{"compound": "CuAgSbO3", "space_group": "Pc", "system": "at 5 GPa", "method": "PBEsol", "volume [Å³ per atom]": 12.4}
{"compound": "Ba-Ca-Rh-Cu compound BaCa3Rh6Cu2", "space_group": "R3m", "method": "HSE12s", "volume [Å³ per atom]": 17.9}